Compound, Space group, Case, Theory, Valence band maximum below the vacuum level [eV]
ordered Ga0.5Al0.5P, "P3m1, no. 156", "(11-20)-oriented surface, film thickness 9.6 Å", GGA-PBEsol, 5.64